{"compound": "LiMgF3", "space_group": "Pna21, orthorhombic", "method": "HSE06, on the structure from r2SCAN, of the electrons alone, at long wavelengths", "n_HSE06": 1.394, "HSE06 birefringence": 0.000}
{"compound": "Cu2IrO3", "space_group": "C2/m, monoclinic", "method": "r²SCAN", "V/N [Å3/atom]": 11.8}
{"compound": "La2Cd3Sn3O12", "space_group": "P-1, triclinic", "method": "DD-r2SCANH with spin-orbit coupling", "computed E_g [eV]": 3.50}
{"compound": "TlMnCrCl6", "space_group": "F-43m, cubic", "method": "r2SCAN+U+rVV10", "density ρ [g/cc]": 3.81, "energy relative to competing phases [meV per atom]": 117}
{"compound": "BaAgH3", "space_group": "Pm-3m, cubic", "method": "PBEsol with the coupling to phonons", "electronic heat capacity coefficient γ_el [mJ/(mol K²)]": 0.90}
{"compound": "Ca2BeTiO5", "space_group": "Imma, orthorhombic", "method": "r²SCAN", "computed E_g [eV]": 2.31}
{"compound": "BaSrCa2Te4", "space_group": "P63/mmc", "method": "r2SCAN+rVV10", "formation energy per atom [eV/atom]": -1.97}
{"compound": "PON", "space_group": "P212121", "method": "an optimally tuned hybrid (PBE-based)", "computed difference between the minimum direct gap and the fundamental gap with the optimally tuned hybrid functional [eV]": 0.00, "tuned short-range exact-exchange mixing parameter [%]": 33.3, "mean-square spread of the Wannier orbital chosen for optimal tuning [Å²]": 1.47}
{"compound": "SiS2 (silicon(IV) sulfide)", "space_group": "P-4m2, tetragonal", "method": "r²SCAN", "energy separation to the next band at the valence band maximum [eV]": 1.80, "minimum vertical separation between the two lowest conduction bands near the CBM [eV]": 0.50, "closest approach in energy of the top valence band to the next lower band around the VBM [eV]": 1.67}
{"compound": "CaGeSi", "space_group": "I41md, tetragonal", "system": "wavelength: 300, thickness: 10", "method": "PBEsol, from the optical spectrum", "free-carrier plasma frequency ω_p [eV]": 4.11}
{"compound": "BaPd2Al2", "space_group": "P4/nmm, tetragonal", "system": "wavelength: 532, thickness: 10", "method": "PBEsol, for the best-conducting or the mean polarisation", "energy of the lowest-lying plasmon mode for the most conducting or the mean polarization [eV]": 11.35}
{"compound": "Sc5ZrTcRu", "space_group": "C2, monoclinic", "method": "a learned potential, on a structure that the potential relaxed and DFT didn't", "V_MLIP (MLIP-relaxed geometry, not DFT-relaxed) [Å3/atom]": 20.68, "E_f (MLIP energy and geometry, not DFT-relaxed) [eV/atom]": -0.208, "ΔE_MLIP vs. competing phases (MLIP-relaxed, not DFT-relaxed) [meV per atom]": 64}
{"compound": "Si4CH3Br", "space_group": "P3", "method": "HSE06+D3", "computed E_g (direct) [eV]": 2.41, "density ρ [g/cc]": 2.42, "energy relative to competing phases [meV per atom]": 63}
{"compound": "LiGeBr3", "space_group": "R-3, rhombohedral", "system": "gap: G0W0, wavelength: 589, thickness: 500", "method": "r2SCAN+rVV10 with independent particles and G0W0's gap, where absorption reaches 1 per μm", "threshold energy hν for an absorption coefficient of 1 per micron [eV]": 4.65}
{"compound": "Ag3ICl4", "space_group": "C2/m, monoclinic", "method": "r2SCAN+D4", "main component V_zz of the iodine EFG tensor [10²¹ V/m²]": 192.17, "η_Q(I)": 0.02, "highest ν_NQR(¹²⁷I) [MHz]": 959.0}
{"compound": "GeSb (germanium antimonide)", "space_group": "Fm-3m, cubic", "system": "wavelength: 532, thickness: 10", "method": "PBEsol, for the best-conducting or the mean polarisation", "energy of the lowest-lying plasmon mode for the most conducting or the mean polarization [eV]": 4.85}